Relaxed structures from a DFT study of a Si vacancy near the interface of SiO2 on relaxed Si0.5Ge0.5(001)

They can include metastable forms and reference structures, such as a clean host or a free molecule. Learned potentials proposed many of the starting structures, and made any amorphous part.

A periodic cell (Ge47H4O72Si88, charge +1, net moment 1 μB), relaxed in r2SCAN:
211
Lattice="11.1006 0 0 0 11.1006 0 0.0499 0.6202 30.3851" pbc="T T T"
H 2.679 8.343 0.03
O 10.406 5.566 0.163
O 10.932 0.357 0.352
O 5.356 9.179 0.427
Ge 6.623 1.153 0.546
Ge 1.651 7.322 0.511
O 3.525 10.959 0.472
Si 4.675 4.776 0.71
Si 6.601 6.289 0.749
Si 0.948 1.469 0.796
Si 9.906 10.267 0.823
Si 9.506 4.451 0.923
Si 5.834 8.293 1.723
Si 2.69 0.322 1.835
Ge 5.601 2.925 1.936
Si 2.832 5.737 1.894
Ge 0.067 8.559 1.961
Si 8.212 0.153 2.067
Ge 10.967 3.035 2.111
Si 8.167 5.637 2.345
Ge 4.211 7.18 3.245
Ge 4.102 1.589 3.318
Si 1.435 4.38 3.322
Si 6.952 9.737 3.321
Si 1.512 9.888 3.311
Ge 9.676 7.171 3.391
Ge 9.581 1.575 3.461
Si 6.903 4.165 3.572
Ge 0.02 0.116 4.701
Si 2.773 3.006 4.737
Ge 0.007 5.712 4.728
Si 2.836 8.528 4.715
Ge 5.512 11.171 4.667
Ge 5.479 5.683 4.765
Si 8.301 8.514 4.822
Si 8.307 2.914 4.936
Ge 1.393 1.569 6.093
Ge 1.448 7.109 6.098
Si 4.14 9.866 6.141
Si 9.695 9.893 6.132
Ge 6.915 1.456 6.165
Si 4.098 4.355 6.184
Si 9.707 4.35 6.161
Ge 6.901 7.077 6.197
Si 2.805 0.159 7.498
Ge 0.014 2.959 7.52
Ge 5.537 2.955 7.522
Si 8.325 5.69 7.54
Ge 0.015 8.493 7.511
Si 8.323 11.191 7.545
Si 2.729 5.71 7.574
Ge 5.443 8.51 7.641
Si 1.334 9.986 8.791
Ge 9.687 1.545 8.88
Ge 4.143 1.551 8.931
Si 1.404 4.301 8.913
Si 6.967 4.32 8.899
Ge 9.693 7.088 8.922
Si 6.964 9.854 8.932
Ge 3.9 7.156 9.122
Si 2.803 2.982 10.295
Si 8.37 2.975 10.307
Ge 0.029 5.669 10.295
Ge 5.527 5.704 10.304
Si 8.329 8.506 10.291
Ge 0.051 11.251 10.344
Ge 5.615 11.271 10.31
Ge 1.641 7.069 11.457
Si 9.713 9.847 11.644
Ge 1.482 1.596 11.722
Ge 7.056 1.577 11.719
Si 4.187 4.299 11.693
Si 9.726 4.307 11.7
Ge 6.977 7.094 11.687
Si 4.249 9.928 11.695
Ge 0.131 8.471 12.873
Si 8.352 5.671 13.036
Si 2.885 11.264 13.045
Ge 0.056 3.002 13.129
Ge 5.653 3.032 13.085
Si 2.817 5.643 13.052
Ge 5.562 8.5 13.093
Si 8.413 11.221 13.072
Ge 9.814 6.997 14.349
Si 1.445 9.868 14.261
Si 7.069 9.835 14.427
Ge 4.311 1.576 14.45
Ge 9.738 1.564 14.486
Si 6.983 4.449 14.531
Ge 4.1 7.075 14.463
Si 1.487 4.323 14.563
Si 8.463 8.444 15.731
Si 2.662 8.507 15.731
Si 8.361 3.027 15.817
Ge 0.121 11.195 15.762
Ge 5.755 11.226 15.832
Si 2.862 2.87 15.899
Ge 0.093 5.74 15.964
Ge 5.544 5.834 15.963
Ge 3.787 10.238 16.87
Si 2.046 0.836 16.967
Si 10.23 9.399 16.957
Si 0.872 7.751 17.101
Si 7.167 1.559 17.171
Si 7.013 7.303 17.247
Ge 9.861 4.15 17.336
Si 4.251 4.265 17.261
H 10.868 3.084 17.788
O 8.398 0.916 18.076
O 7.672 6.169 18.2
O 6.461 8.462 18.281
H 3.968 9.854 18.33
Si 5.52 2.628 18.425
O 3.297 5.081 18.367
O 9.818 9.83 18.494
O 1.854 0.726 18.623
O 1.086 7.654 18.747
O 4.346 1.546 18.811
Si 8.829 5.451 19.07
Si 8.939 10.991 19.206
O 0.893 5.191 19.526
Si 2.906 1.544 19.554
O 2.236 2.997 19.586
Si 2.375 4.577 19.611
O 9.854 6.608 19.585
O 6.196 3.094 19.822
Si 0.352 6.688 19.826
Si 6.59 9.073 19.784
O 7.615 10.316 19.856
O 9.876 0.663 20.294
O 5.129 9.578 20.301
O 8.126 4.77 20.367
O 7.094 7.939 20.845
Si 6.69 4.205 20.873
O 5.564 5.364 20.908
O 3.173 1.032 21.045
O 2.984 4.972 21.043
O 3.887 7.396 21.085
O 0.678 7.142 21.333
Si 4.331 8.882 21.542
Si 4.191 5.884 21.572
Si 10.428 11.397 21.783
O 3.043 9.723 22.001
O 9.92 9.883 22.003
O 0.929 11.395 22.035
Si 2.528 11.248 22.226
O 6.841 3.471 22.291
Si 6.852 7.928 22.455
O 5.434 8.688 22.736
O 9.765 1.28 22.867
Si 0.543 6.902 22.924
O 6.845 6.423 23.026
O 4.199 5.777 23.186
O 11.013 5.46 23.282
O 8.016 8.661 23.25
Si 9.542 9.103 23.354
O 1.973 7.06 23.639
O 10.629 7.957 23.576
O 3.071 0.627 23.671
Si 6.52 3.044 23.814
O 5.116 2.267 23.938
Si 9.242 1.97 24.227
O 9.733 3.482 24.198
O 7.631 1.974 24.287
Si 3.209 6.318 24.353
Si 10.087 4.995 24.524
Si 7.149 5.913 24.54
O 9.564 10.031 24.64
Si 4.007 1.41 24.739
O 6.551 4.411 24.703
O 8.751 5.883 24.701
O 2.739 5.058 25.234
O 3.949 7.391 25.3
O 3.072 2.468 25.516
O 9.798 1.275 25.581
O 6.521 6.972 25.603
O 10.886 5.095 25.92
Si 10.135 10.827 25.881
O 4.673 11.524 25.855
O 0.637 10.623 26.026
Si 3.137 3.888 26.262
Si 5.185 7.567 26.327
O 5.248 9.124 26.779
O 4.578 4.158 26.941
Si 4.484 10.518 27.122
O 9.448 10.247 27.232
O 2.893 10.272 27.323
Si 1.422 10.892 27.421
O 2.121 3.859 27.494
Si 10.597 5.023 27.498
O 1.358 1.371 27.701
O 4.958 6.675 27.663
O 9.092 5.535 27.834
O 10.782 3.501 28.068
Si 5.136 5.124 28.104
O 0.553 6.025 28.227
Si 1.159 2.85 28.281
O 6.681 4.681 28.279
Si 10.133 9.692 28.585
O 0.598 10.153 28.608
O 4.996 11.134 28.555
O 10.178 8.093 28.75
Si 7.956 5.376 28.969
Si 0.133 7.041 29.414
O 4.382 4.962 29.535
H 7.406 2.301 29.708
O 7.427 6.775 29.652
O 1.562 2.829 29.843
O 9.304 10.308 29.827
O 8.568 4.428 30.156
Si 5.034 11.253 30.189

A periodic cell (Ge47H4O72Si88, charge +1, net moment 1 μB), relaxed in r2SCAN:
211
Lattice="11.1006 0 0 0 11.1006 0 0.0499 0.6202 30.3851" pbc="T T T"
O 10.492 5.544 0.143
O 10.961 0.437 0.356
O 5.382 9.233 0.446
O 3.542 11.007 0.441
Ge 6.656 1.193 0.526
Ge 1.699 7.367 0.474
Si 4.702 4.819 0.712
Si 6.625 6.338 0.748
Si 0.976 1.543 0.825
Si 9.942 10.334 0.812
Si 9.539 4.484 0.915
Si 5.868 8.342 1.734
Si 2.724 0.367 1.819
Ge 5.647 2.969 1.917
Si 2.86 5.794 1.883
Ge 0.123 8.613 1.919
Si 8.244 0.205 2.06
Ge 10.986 3.098 2.162
Si 8.214 5.696 2.33
Ge 4.235 7.223 3.247
Ge 4.138 1.633 3.284
Si 1.472 4.471 3.345
Si 7.014 9.775 3.322
Si 1.542 9.94 3.298
Ge 9.752 7.229 3.357
Ge 9.606 1.607 3.478
Si 6.951 4.208 3.546
Ge 5.545 0.12 4.629
Ge 0.049 0.151 4.707
Si 2.803 3.042 4.697
Ge 5.521 5.715 4.737
Si 2.86 8.581 4.713
Ge 0.041 5.818 4.785
Si 8.408 8.557 4.8
Si 8.333 2.962 4.933
Ge 6.925 1.496 6.138
Ge 1.45 1.6 6.074
Si 4.12 4.37 6.135
Ge 7.011 7.102 6.108
Si 4.176 9.918 6.11
Si 9.748 4.386 6.162
Ge 1.47 7.27 6.21
Si 9.775 9.924 6.188
Si 2.832 0.202 7.442
Ge 0.044 2.978 7.503
Ge 5.547 2.976 7.496
Si 2.751 5.706 7.517
Si 8.365 5.718 7.523
Ge 5.592 8.548 7.481
Si 8.324 11.231 7.507
Ge 0.106 8.735 7.771
Ge 4.157 7.111 8.838
Ge 9.727 1.516 8.851
Ge 4.143 1.552 8.892
Si 1.426 4.325 8.909
Si 7.008 4.31 8.862
Ge 9.721 7.136 8.914
Si 6.993 9.866 8.904
Ge 0.056 11.01 10.096
Si 2.779 2.942 10.267
Si 8.365 2.924 10.278
Ge 5.554 5.648 10.284
Ge 11.08 5.64 10.281
Si 8.294 8.477 10.288
Ge 5.579 11.235 10.271
Si 2.874 8.363 10.399
Ge 1.436 1.45 11.576
Si 9.689 9.816 11.607
Si 4.168 9.871 11.648
Ge 7.003 1.547 11.682
Si 4.131 4.29 11.658
Si 9.695 4.264 11.678
Ge 1.4 7.01 11.69
Ge 6.948 7.065 11.676
Si 8.311 5.627 13.03
Ge 11.05 8.443 13.004
Si 2.829 11.223 13.02
Si 8.38 11.208 13.033
Ge 0.023 2.896 13.052
Ge 5.597 3.01 13.056
Si 2.774 5.58 13.094
Ge 5.525 8.45 13.088
Si 1.383 9.842 14.265
Ge 4.245 1.543 14.414
Ge 9.691 6.959 14.419
Si 7.025 9.817 14.398
Ge 9.701 1.525 14.468
Si 1.436 4.234 14.541
Si 6.932 4.413 14.508
Ge 4.055 7.043 14.469
Si 2.613 8.481 15.723
Si 8.32 2.998 15.794
Si 8.368 8.427 15.765
Ge 0.078 11.169 15.776
Ge 5.707 11.21 15.803
Si 2.818 2.817 15.893
Ge 0.04 5.678 15.949
Ge 5.51 5.802 15.962
Ge 3.748 10.207 16.862
Si 2.007 0.798 16.982
Si 10.176 9.364 16.957
Si 0.825 7.705 17.082
Si 7.132 1.531 17.151
Si 4.21 4.223 17.238
Ge 9.809 4.114 17.332
Si 6.939 7.291 17.274
H 10.799 3.038 17.798
O 8.372 0.885 18.044
O 7.629 6.161 18.209
O 3.263 5.049 18.341
O 6.368 8.43 18.317
H 3.947 9.819 18.318
Si 5.488 2.6 18.414
O 9.784 9.802 18.499
O 1.83 0.701 18.64
O 1.053 7.61 18.725
O 4.327 1.507 18.813
Si 8.789 5.43 19.062
Si 8.903 10.973 19.194
O 0.862 5.147 19.505
Si 2.891 1.516 19.563
O 2.235 2.973 19.595
Si 2.353 4.555 19.596
O 9.827 6.575 19.576
O 6.148 3.099 19.806
Si 0.326 6.646 19.81
Si 6.533 9.078 19.8
O 7.566 10.316 19.832
O 9.832 0.65 20.284
O 5.085 9.603 20.332
O 8.094 4.749 20.363
Si 6.648 4.205 20.861
O 5.539 5.381 20.893
O 7.06 7.965 20.87
O 2.961 4.984 21.018
O 3.155 1.011 21.056
O 3.858 7.411 21.086
O 0.67 7.092 21.314
Si 4.165 5.895 21.557
Si 4.29 8.894 21.567
Si 10.389 11.388 21.775
O 2.994 9.72 22.036
O 9.904 9.866 21.988
O 0.89 11.412 22.032
Si 2.487 11.251 22.243
O 6.785 3.473 22.279
Si 6.821 7.957 22.48
O 5.393 8.698 22.761
O 9.707 1.259 22.86
Si 0.514 6.854 22.904
O 6.831 6.445 23.032
O 4.173 5.781 23.169
O 10.991 5.41 23.265
O 7.977 8.71 23.275
Si 9.527 9.087 23.343
O 10.565 7.892 23.523
O 1.931 7.034 23.644
O 3.023 0.644 23.685
Si 6.471 3.054 23.805
O 5.058 2.296 23.937
Si 9.182 1.955 24.218
O 9.68 3.464 24.2
O 7.571 1.969 24.269
Si 3.189 6.314 24.346
Si 10.06 4.973 24.515
Si 7.13 5.919 24.54
O 9.646 9.997 24.633
Si 3.974 1.417 24.749
O 6.521 4.42 24.693
O 8.731 5.873 24.698
O 2.753 5.047 25.232
O 3.928 7.399 25.282
O 9.725 1.257 25.573
O 3.05 2.458 25.563
O 6.503 6.979 25.602
O 4.673 11.526 25.838
O 10.872 5.081 25.902
Si 10.14 10.831 25.881
O 0.648 10.716 26.047
Si 3.14 3.893 26.28
Si 5.161 7.575 26.316
O 5.223 9.13 26.773
O 4.586 4.151 26.957
Si 4.486 10.537 27.121
O 9.457 10.226 27.223
O 2.894 10.327 27.344
O 2.124 3.904 27.512
Si 10.6 5.066 27.485
Si 1.425 10.95 27.451
O 4.93 6.682 27.649
O 1.358 1.418 27.783
O 9.097 5.583 27.825
O 10.788 3.561 28.096
Si 5.139 5.14 28.106
O 0.557 6.1 28.165
Si 1.165 2.913 28.323
O 6.692 4.723 28.276
O 5.027 11.152 28.544
Si 10.136 9.718 28.597
O 0.602 10.172 28.612
O 10.168 8.126 28.813
Si 7.966 5.421 28.965
Si 0.166 7.072 29.401
O 4.398 4.99 29.543
O 7.44 6.822 29.644
H 7.444 2.333 29.688
O 9.32 10.39 29.817
O 1.573 2.936 29.883
O 8.583 4.478 30.154
Si 5.059 11.294 30.178
H 2.779 8.993 30.353

A periodic cell (Ge47H4O72Si88, charge +2), relaxed in r2SCAN:
211
Lattice="11.1006 0 0 0 11.1006 0 0.0499 0.6202 30.3851" pbc="T T T"
O 10.483 5.558 0.146
O 10.936 0.43 0.379
O 3.534 11.013 0.431
Ge 6.648 1.182 0.52
Ge 1.692 7.362 0.452
O 5.362 9.233 0.451
Si 4.691 4.811 0.696
Si 6.616 6.329 0.731
Si 0.959 1.537 0.816
Si 9.924 10.317 0.816
Si 9.533 4.487 0.903
Si 5.858 8.332 1.721
Si 2.714 0.363 1.804
Ge 5.646 2.968 1.906
Si 2.852 5.788 1.864
Ge 0.116 8.598 1.909
Si 8.218 0.196 2.069
Ge 10.972 3.098 2.156
Si 8.2 5.692 2.322
Ge 4.237 7.205 3.23
Ge 4.125 1.631 3.269
Si 1.466 4.464 3.328
Ge 9.742 7.223 3.344
Si 6.995 9.756 3.326
Si 1.539 9.931 3.279
Ge 9.596 1.602 3.467
Si 6.95 4.198 3.54
Ge 5.531 0.137 4.63
Ge 0.042 0.138 4.68
Si 2.811 3.051 4.681
Ge 5.525 5.709 4.728
Si 2.854 8.559 4.681
Ge 0.025 5.802 4.764
Si 8.401 8.546 4.794
Si 8.328 2.959 4.932
Ge 1.42 1.607 6.049
Ge 6.934 1.48 6.144
Si 4.126 4.361 6.133
Ge 7.016 7.088 6.108
Si 4.172 9.862 6.108
Si 9.749 4.379 6.162
Ge 1.482 7.235 6.174
Si 9.778 9.917 6.171
Si 2.917 0.289 7.338
Ge 0.046 2.985 7.514
Ge 5.557 2.968 7.483
Si 2.764 5.702 7.512
Si 8.376 5.715 7.527
Ge 5.609 8.532 7.496
Si 8.342 11.223 7.51
Ge 0.122 8.691 7.685
Ge 4.162 7.106 8.848
Ge 4.152 1.541 8.928
Ge 9.738 1.514 8.86
Si 1.442 4.326 8.909
Si 7.012 4.307 8.874
Ge 9.747 7.139 8.92
Si 7.01 9.864 8.905
Ge 0.073 11.075 10.154
Si 8.373 2.927 10.283
Si 2.788 2.955 10.282
Ge 11.102 5.644 10.287
Ge 5.567 5.653 10.292
Si 8.32 8.485 10.29
Ge 5.602 11.223 10.287
Si 2.888 8.37 10.409
Ge 1.455 1.479 11.616
Si 9.71 9.82 11.618
Ge 7.017 1.552 11.692
Si 4.151 4.297 11.669
Si 9.705 4.27 11.68
Ge 1.415 7.016 11.698
Ge 6.968 7.07 11.678
Si 4.18 9.872 11.662
Si 8.325 5.632 13.035
Ge 11.067 8.446 13.016
Si 2.847 11.229 13.037
Si 8.397 11.216 13.042
Ge 0.031 2.919 13.075
Ge 5.612 3.014 13.068
Si 2.791 5.586 13.103
Ge 5.543 8.451 13.095
Si 1.399 9.848 14.275
Ge 4.261 1.548 14.426
Ge 9.706 6.959 14.428
Si 7.042 9.82 14.405
Ge 9.714 1.533 14.481
Si 6.948 4.418 14.516
Ge 4.072 7.046 14.478
Si 1.45 4.249 14.558
Si 2.63 8.487 15.732
Si 8.335 3.008 15.807
Si 8.382 8.428 15.769
Ge 0.091 11.174 15.783
Ge 5.723 11.215 15.809
Si 2.833 2.824 15.899
Ge 0.051 5.684 15.966
Ge 5.523 5.802 15.971
Ge 3.764 10.213 16.869
Si 2.02 0.804 16.986
Si 10.186 9.37 16.963
Si 0.839 7.714 17.091
Si 7.143 1.536 17.159
Si 4.221 4.228 17.252
Si 6.951 7.292 17.282
Ge 9.823 4.118 17.351
H 10.817 3.038 17.799
O 8.385 0.886 18.039
O 7.641 6.155 18.204
O 3.266 5.059 18.338
O 6.38 8.432 18.317
H 3.969 9.827 18.324
Si 5.498 2.602 18.428
O 9.788 9.803 18.499
O 1.839 0.704 18.639
O 1.063 7.623 18.729
O 4.333 1.513 18.82
Si 8.797 5.438 19.077
Si 8.908 10.975 19.197
O 0.866 5.163 19.503
Si 2.893 1.524 19.568
O 2.235 2.982 19.58
Si 2.354 4.564 19.597
O 9.833 6.59 19.573
O 6.176 3.096 19.808
Si 0.332 6.661 19.816
Si 6.539 9.08 19.805
O 7.567 10.322 19.826
O 9.84 0.652 20.282
O 5.088 9.6 20.328
O 8.102 4.761 20.375
Si 6.658 4.205 20.872
O 5.54 5.372 20.89
O 7.068 7.967 20.872
O 2.962 4.984 21.019
O 3.147 1.02 21.061
O 3.866 7.408 21.088
O 0.671 7.113 21.317
Si 4.169 5.892 21.561
Si 4.294 8.892 21.567
Si 10.386 11.388 21.777
O 2.998 9.721 22.029
O 9.887 9.87 21.989
O 0.888 11.402 22.035
Si 2.484 11.248 22.243
O 6.792 3.472 22.288
Si 6.823 7.953 22.482
O 5.398 8.702 22.76
O 9.703 1.262 22.856
Si 0.519 6.874 22.908
O 6.821 6.439 23.03
O 4.175 5.773 23.172
O 10.989 5.431 23.258
O 7.982 8.691 23.286
Si 9.525 9.093 23.35
O 10.585 7.919 23.539
O 1.941 7.041 23.64
O 3.021 0.64 23.685
Si 6.473 3.052 23.813
O 5.06 2.292 23.94
Si 9.187 1.963 24.214
O 9.681 3.473 24.175
O 7.576 1.971 24.281
Si 3.189 6.31 24.345
Si 10.057 4.98 24.501
Si 7.128 5.918 24.539
O 9.625 10.016 24.635
Si 3.97 1.415 24.745
O 6.522 4.419 24.7
O 8.73 5.879 24.694
O 2.74 5.045 25.229
O 3.928 7.388 25.289
O 9.746 1.276 25.571
O 3.042 2.454 25.56
O 6.504 6.975 25.607
O 4.663 11.523 25.84
O 10.868 5.075 25.892
Si 10.136 10.844 25.879
O 0.642 10.702 26.053
Si 3.131 3.89 26.272
Si 5.162 7.57 26.317
O 5.22 9.125 26.777
O 4.579 4.15 26.948
Si 4.478 10.53 27.115
O 9.447 10.25 27.227
O 2.889 10.317 27.357
O 2.121 3.9 27.512
Si 10.591 5.059 27.471
Si 1.419 10.942 27.453
O 4.935 6.68 27.657
O 1.355 1.411 27.786
O 9.089 5.577 27.817
O 10.779 3.555 28.088
Si 5.131 5.133 28.096
O 0.545 6.093 28.162
Si 1.155 2.909 28.31
O 6.681 4.708 28.283
O 5.024 11.147 28.54
Si 10.124 9.725 28.591
O 0.591 10.176 28.623
O 10.156 8.13 28.804
Si 7.96 5.412 28.952
Si 0.149 7.072 29.385
O 4.387 4.976 29.536
O 7.437 6.815 29.638
H 7.456 2.332 29.7
O 9.304 10.379 29.825
O 1.547 2.933 29.88
O 8.579 4.475 30.149
Si 5.049 11.29 30.165
H 2.775 8.998 30.36

A periodic cell (Ge47H4O72Si88, charge +2), relaxed in r2SCAN:
211
Lattice="11.1006 0 0 0 11.1006 0 0.0499 0.6202 30.3851" pbc="T T T"
H 2.684 8.345 0.031
O 10.408 5.57 0.161
O 10.932 0.36 0.354
O 5.355 9.18 0.424
Ge 6.623 1.152 0.536
Ge 1.65 7.322 0.495
O 3.526 10.959 0.473
Si 4.673 4.775 0.701
Si 6.602 6.287 0.738
Si 0.948 1.472 0.79
Si 9.905 10.268 0.813
Si 9.507 4.453 0.913
Si 5.835 8.292 1.712
Si 2.689 0.322 1.831
Ge 5.604 2.924 1.928
Si 2.829 5.738 1.883
Ge 0.069 8.56 1.948
Si 8.21 0.154 2.059
Ge 10.966 3.038 2.106
Si 8.168 5.638 2.338
Ge 4.208 7.181 3.232
Ge 4.103 1.592 3.31
Si 1.435 4.381 3.314
Si 6.952 9.737 3.312
Si 1.509 9.888 3.301
Ge 9.678 7.173 3.378
Ge 9.577 1.578 3.45
Si 6.905 4.166 3.563
Ge 0.018 0.119 4.69
Si 2.774 3.006 4.73
Ge 11.104 5.712 4.717
Si 2.834 8.528 4.704
Ge 5.512 11.171 4.656
Ge 5.477 5.685 4.751
Si 8.304 8.516 4.81
Si 8.306 2.915 4.93
Ge 1.391 1.57 6.083
Ge 1.445 7.111 6.084
Si 4.136 9.868 6.127
Si 9.693 9.897 6.119
Ge 6.912 1.456 6.155
Si 4.102 4.356 6.173
Si 9.708 4.351 6.152
Ge 6.907 7.074 6.18
Ge 0.015 2.962 7.513
Ge 5.537 2.957 7.514
Si 8.324 5.688 7.532
Ge 0.013 8.498 7.497
Si 8.324 11.195 7.535
Si 2.797 11.252 7.489
Si 2.729 5.714 7.557
Ge 5.449 8.512 7.618
Si 1.337 9.972 8.788
Ge 9.691 1.543 8.87
Ge 4.126 1.559 8.915
Si 1.412 4.305 8.903
Si 6.969 4.318 8.892
Ge 9.692 7.093 8.909
Si 6.972 9.843 8.918
Ge 3.916 7.152 9.093
Si 2.803 2.988 10.293
Si 8.377 2.976 10.294
Ge 0.038 5.681 10.275
Ge 5.524 5.705 10.292
Si 8.334 8.509 10.289
Ge 0.049 11.244 10.332
Ge 5.62 11.283 10.271
Ge 1.621 7.068 11.508
Si 9.714 9.849 11.645
Ge 1.464 1.608 11.705
Ge 7.068 1.583 11.73
Si 4.19 4.303 11.689
Si 9.735 4.316 11.693
Ge 6.986 7.087 11.673
Si 4.406 10.075 11.89
Ge 0.112 8.473 12.893
Si 8.355 5.668 13.035
Ge 0.052 3.009 13.13
Ge 5.653 3.036 13.082
Si 2.829 5.638 13.062
Ge 5.587 8.457 13.138
Si 8.419 11.22 13.076
Si 2.825 11.287 13.074
Si 1.429 9.854 14.287
Ge 9.811 6.982 14.364
Ge 4.331 1.572 14.457
Ge 9.737 1.57 14.494
Si 6.99 4.445 14.534
Ge 4.092 7.06 14.497
Si 7.09 9.846 14.453
Si 1.485 4.322 14.568
Si 8.466 8.432 15.744
Si 8.362 3.029 15.829
Si 2.661 8.505 15.752
Ge 0.113 11.196 15.776
Ge 5.755 11.222 15.849
Si 2.86 2.863 15.9
Ge 0.095 5.732 15.979
Ge 5.555 5.823 15.974
Ge 3.788 10.235 16.886
Si 2.045 0.831 16.974
Si 10.227 9.397 16.969
Si 0.87 7.745 17.114
Si 7.172 1.559 17.185
Si 4.258 4.253 17.267
Si 7.013 7.296 17.263
Ge 9.864 4.142 17.355
H 10.874 3.069 17.785
O 8.408 0.904 18.065
O 7.679 6.157 18.198
O 6.46 8.456 18.287
H 3.975 9.853 18.345
Si 5.522 2.618 18.444
O 3.293 5.074 18.352
O 9.811 9.82 18.501
O 1.854 0.722 18.624
O 4.343 1.54 18.816
O 1.086 7.658 18.753
Si 8.831 5.45 19.087
Si 8.937 10.987 19.215
O 0.895 5.195 19.518
Si 2.902 1.543 19.562
O 2.233 2.996 19.566
Si 2.375 4.576 19.607
O 9.857 6.61 19.584
O 6.204 3.092 19.828
Si 0.355 6.689 19.836
Si 6.586 9.071 19.794
O 7.604 10.322 19.849
O 9.876 0.663 20.291
O 5.122 9.573 20.299
O 8.128 4.767 20.377
Si 6.69 4.205 20.888
O 5.564 5.364 20.904
O 7.098 7.941 20.851
O 2.99 4.966 21.034
O 3.162 1.036 21.051
O 3.884 7.392 21.083
O 0.681 7.142 21.338
Si 4.325 8.878 21.546
Si 4.192 5.882 21.574
Si 10.422 11.395 21.786
O 3.038 9.723 21.997
O 9.905 9.883 21.996
O 0.923 11.389 22.036
Si 2.521 11.245 22.233
O 6.835 3.469 22.3
Si 6.851 7.926 22.463
O 5.431 8.686 22.736
O 9.758 1.282 22.862
Si 0.545 6.908 22.933
O 6.842 6.419 23.029
O 4.196 5.771 23.184
O 11.012 5.467 23.284
O 8.015 8.656 23.259
Si 9.54 9.107 23.356
O 1.978 7.063 23.64
O 10.635 7.97 23.577
O 3.068 0.624 23.673
Si 6.516 3.042 23.825
O 5.109 2.272 23.945
Si 9.236 1.974 24.223
O 9.713 3.49 24.176
O 7.625 1.967 24.292
Si 3.209 6.315 24.355
Si 10.081 4.995 24.52
Si 7.151 5.913 24.545
O 9.565 10.048 24.632
Si 4.002 1.409 24.743
O 6.556 4.411 24.71
O 8.753 5.892 24.704
O 2.736 5.054 25.231
O 3.951 7.387 25.301
O 3.061 2.462 25.52
O 9.806 1.288 25.577
O 6.522 6.972 25.606
O 10.883 5.074 25.916
Si 10.137 10.839 25.877
O 4.67 11.521 25.854
O 0.638 10.63 26.026
Si 3.131 3.885 26.259
Si 5.186 7.565 26.329
O 5.247 9.121 26.783
O 4.574 4.153 26.938
Si 4.481 10.514 27.119
O 9.446 10.255 27.226
O 2.892 10.267 27.327
Si 1.422 10.891 27.422
O 2.116 3.862 27.494
Si 10.595 5.014 27.493
O 1.362 1.368 27.713
O 4.958 6.671 27.665
O 9.09 5.53 27.829
O 10.781 3.498 28.077
Si 5.132 5.119 28.098
O 0.547 6.025 28.218
Si 1.16 2.851 28.282
O 6.676 4.674 28.282
Si 10.128 9.694 28.576
O 0.594 10.15 28.607
O 4.994 11.136 28.552
O 10.169 8.095 28.746
Si 7.954 5.371 28.96
Si 0.125 7.042 29.4
O 4.378 4.958 29.533
O 7.428 6.772 29.646
H 7.41 2.308 29.706
O 1.566 2.836 29.846
O 9.3 10.31 29.822
O 8.567 4.427 30.154
Si 5.032 11.253 30.181
